formula; space group; system; method; remark; result
TmNiGe₃ (1 1 1); No. 65; treated as non-magnetic; DFT-r2SCAN; -; surface energy γ 1.17 J/m²
WZ AlAs (10-10); -; -; r2SCAN+rVV10; -; surface energy γ 0.88 J/m²
BiAsS₃; No. 62; -; r2SCAN+D4; -; volume 23.9 Å³ per atom
Li₁₈PdTa₁₇O₃₆; No. 156; -; DFT-r2SCAN; -; formation energy -2.52 eV atom⁻¹
Hg₅Te₄Se; No. 82; -; r2SCAN+rVV10; -; volume 33.5 Å³ per atom
delta-NiIn (1 1 0); -; -; RPBE; -; "ΔE_H (RPBE) -0.11 eV; RPBE Ead(OH) 0.45 eV; RPBE adsorption energy difference ΔE_H − ΔE_OH -0.56 eV"
SrMg4Ag2; P42/mnm; -; r2SCAN+rVV10; -; "area-weighted mean surface energy from the Wulff construction 0.895 J/m²; equilibrium morphology flatness 1; elongation ratio of the Wulff shape 1.02; sphericity of the Wulff shape 0.96; formation energy E_f of 5 nm NPs -0.020 eV atom⁻¹"
CsErCdTe3; Cmcm; -; DD-r2SCANH; 4f levels left out; excess of the smallest direct bandgap over the fundamental bandgap at the DD-r2SCANH level 0.12 eV